DFT results

Calculations on a 3-atom Nb nanocluster on the adsorbate-free NiSi(010) surface (Pnma, b the shortest lattice vector) (lowest-energy motif found, surface reactions not excluded) with r2SCAN+rVV10 (remark: may include a change of the surface itself; it reacts with the surface, and a lower structure may well be missing; the thin slab distorts; the surface is metastable, as it has a lower form) yield a minimum intra-cluster Nb-Nb bond length of 2.90 angstrom, a shortest bond length to surface Si of 2.45 angstrom, a net Bader charge of the cluster of 2.72 e, a Σm_Hirshfeld over the cluster atoms (spin only) of 0.0 Bohr magnetons and an adhesion energy relative to the free cluster frozen in its supported geometry (positive = bound) of 18.16 eV.
Calculations on a 5-atom Nb cluster on Ta(110) (lowest heaped or upright form) with r2SCAN+rVV10 yield a minimum intra-cluster Nb-Nb bond length of 2.51 angstrom, a shortest bond length to surface Ta of 2.51 angstrom, a net Bader charge of the cluster of -0.06 e, a Σm_Hirshfeld over the cluster atoms (spin only) of 0.0 Bohr magnetons and an adhesion energy relative to the free cluster frozen in its supported geometry (positive = bound) of 18.10 eV.
With PBEsol, we obtain for a 4-atom Nb cluster on Ti(0001) (lowest heaped or upright form) (remark: the program warned about an electronic state; the slab's magnetism may be an artefact) a minimum intra-cluster Nb-Nb bond length of 2.43 angstrom, a shortest bond length to surface Ti of 2.46 angstrom, a Σm_Hirshfeld over the cluster atoms (spin only) of 0.0 Bohr magnetons and an adhesion energy relative to the free cluster frozen in its supported geometry (positive = bound) of 13.31 eV.
With r2SCAN+rVV10, we obtain for a 4-atom Nb cluster on α-cristobalite SiO2(101) with 4.9 single silanols per nm² (lowest heaped or upright form) (remark: a lower structure may have been missed; the heaped form may be barely stable, or a saddle) a minimum intra-cluster Nb-Nb bond length of 2.26 angstrom, a shortest bond length to surface O of 2.30 angstrom, a net Bader charge of the cluster of 0.26 e, a Σm_Hirshfeld over the cluster atoms (spin only) of 1.7 Bohr magnetons and an adhesion energy relative to the free cluster frozen in its supported geometry (positive = bound) of 1.91 eV.